Calculated properties

According to DFT-PBEsol, the band of the O-H stretch of weakly hydrogen-bonded OH bonded to Si (one mode per cell) at the reacting site after the step Hf-O-H* + SiMe3(NMe2) → Hf-O-SiMe3* + HNMe2 (earlier: HfCl4 binds at O-H and loses Cl as HCl, then H2O replaces the grafted group's Cl with OH, releasing HCl (three times)) on hydroxylated (101) face of α-cristobalite SiO₂ with 4.9 OH nm⁻² present as single silanols (1.6 nm² cell) (remark: not checked against measurements; another conformer than in r2SCAN+rVV10; a dipole slope is far from the other methods'; the product may have lower forms; rough, from few k-points) has an in-plane infrared intensity Ix + Iy per cell of 490 km/mol.